DFT results

We ran DFT-r2SCAN on amorphous ZrO2 with one added Cu atom (+2 charge state, average over supercells) (remark: not checked against measurements; a learned potential made the glass) and found that its ΔE‡ for 10 Å migration from the lowest-energy site is 2.74 eV.